Formula  System  Functional  Remark  Result
an O vacancy near the interface of amorphous La2O3 on amorphous HfO2  5.7 Å into the amorphous La2O3 from interface 1, at a site bonded to 4 La  HSE06 hybrid DFT  one site in one model; a metastable level; the glass itself may hold the carrier; the defect moves or rebonds away from this site; a nearby site is lower; a lower state of another sort isn't counted; not converged with the cell's size; a lower structure may be missing; this method missed its lab check; includes rebonding  vertical charge transition level above the VBM of amorphous La2O3 (charge +2 → +1) 4.68 eV; vertical charge transition level above the VBM of amorphous La2O3 (charge +1 → +2) 2.46 eV; total mass-weighted displacement, +2/+1 11.4 amu^½ Å
interstitial-type H defect near the boundary of non-crystalline La2O3 on non-crystalline SiO2  3.0 Å into the amorphous La2O3 from interface 2, bonded to 1 La + 1 O at charge +1, bonded to 3 La at charge -1  HSE06 hybrid DFT  one site in one model; a metastable level; the H stays a proton, with its electrons on the stack's own atoms; not converged with the cell's size; its depth differs with its charge; this method missed its lab check; includes rebonding  vertical charge transition level above the VBM of amorphous La2O3 (charge -1 → 0) -0.20 eV; ionic relaxation energy in charge state 0 after a vertical transition from charge state -1 1.78 eV; total mass-weighted displacement, 0/-1 19.5 amu^½ Å